Computed values

compound	symmetry	case	functional	remark	result
Pr2USe5	Pnma	(100) surface, ending in half a plane of Se over U	r2SCAN+rVV10	4f levels left out	theoretical Eg(surface) 0.32 eV
GaN	-	fluorine substituting for nitrogen adjacent to phosphorus substituting for nitrogen (F_N–P_N)	HSE	-	metastable double donor level (2+/+) above Ev 2.53 eV; metastable double donor level (2+/+) below Ec 0.66 eV; metastable donor level (+/0) above Ev 2.00 eV; metastable donor level (+/0) below Ec 1.19 eV